Simulation summary

* Mn4CoCu7Al4 in P-43m: DFT (PBEsol) density ρ 7.016 g/cm³, mean nearest-neighbour distance 2.501 angstrom, unit-cell parameter a 5.816 angstrom, average distance between Co and its 8 nearest neighbours 2.487 angstrom, average distance between Cu and its 8 nearest neighbours 2.523 angstrom
* NiCu₃ScLa in No. 156: DFT (r2SCAN) density ρ 6.774 g/cm³, mean nearest-neighbour distance 2.605 angstrom, unit-cell parameter a 4.200 angstrom, cell parameter along the c axis 6.951 angstrom, average distance between Cu and its 7 nearest neighbours 2.625 angstrom, average distance between Ni and its 7 nearest neighbours 2.603 angstrom
* Pb₃SnIr₄ in No. 44: DFT (r2SCAN) density ρ 15.14 g/cm³, mean nearest-neighbour distance 2.728 angstrom, unit-cell parameter a 4.104 angstrom, unit-cell parameter b 11.35 angstrom, cell parameter along the c axis 7.105 angstrom, average distance between Sn and its 6 nearest neighbours 2.713 angstrom
* Ca4Cu3AgCo2O4S4 in C222: DFT (PBEsol) density ρ 5.033 g/cm³, mean nearest-neighbour distance 2.242 angstrom, unit-cell parameter a 5.328 angstrom, unit-cell parameter b 17.87 angstrom, cell parameter along the c axis 5.328 angstrom, average distance between Cu and its 8 nearest neighbours 2.545 angstrom
* RhLa₃O₇ in No. 63: DFT (PBEsol) density ρ 6.806 g/cm³, mean nearest-neighbour distance 2.127 angstrom, unit-cell parameter a 11.15 angstrom, unit-cell parameter b 7.334 angstrom, cell parameter along the c axis 7.540 angstrom, average distance between Rh and its 6 nearest neighbours 1.973 angstrom
* ordered Hf₂.₅Ti₁.₅Zn in No. 38: DFT (r2SCAN) density ρ 10.10 g/cm³, mean nearest-neighbour distance 2.886 angstrom, unit-cell parameter a 4.435 angstrom, unit-cell parameter b 4.380 angstrom, cell parameter along the c axis 19.74 angstrom, average distance between Ti and its 12 nearest neighbours 3.040 angstrom
* Sn₃ZrTeS₇ in No. 6: rev-vdW-DF2 density ρ 4.544 g/cm³, mean nearest-neighbour distance 2.601 angstrom, unit-cell parameter a 8.871 angstrom, unit-cell parameter b 3.679 angstrom, cell parameter along the c axis 8.975 angstrom, β (conventional cell) 94.27 deg
* Cu₄PbSrO₆ in No. 12: DFT (r2SCAN) density ρ 6.626 g/cm³, mean nearest-neighbour distance 2.020 angstrom, unit-cell parameter a 7.849 angstrom, unit-cell parameter b 7.125 angstrom, cell parameter along the c axis 6.105 angstrom, β (conventional cell) 108.8 deg
* L10 CuAu in No. 123: DFT (r2SCAN) density ρ 14.86 g/cm³, mean nearest-neighbour distance 2.696 angstrom, average distance between Au and its 12 nearest neighbours 2.748 angstrom [measured: CuAu (tetra-auricupride, P4/mmm): density 15.03 g/cm³]
* VNbZr₂N₄ in No. 1: DFT (r2SCAN) density ρ 7.149 g/cm³, mean nearest-neighbour distance 2.130 angstrom, average distance between Zr and its 6 nearest neighbours 2.229 angstrom
* FeMoCr₂Ta₂ in No. 12: DFT (PBEsol) density ρ 12.17 g/cm³, mean nearest-neighbour distance 2.579 angstrom, unit-cell parameter a 8.474 angstrom, unit-cell parameter b 4.856 angstrom, cell parameter along the c axis 4.976 angstrom, β (conventional cell) 124.6 deg
* CuHg2AlTe3Se in Pc: DFT (r2SCAN) density ρ 6.674 g/cm³, mean nearest-neighbour distance 2.566 angstrom, unit-cell parameter a 7.229 angstrom, unit-cell parameter b 7.593 angstrom, cell parameter along the c axis 11.24 angstrom, β (conventional cell) 129.8 deg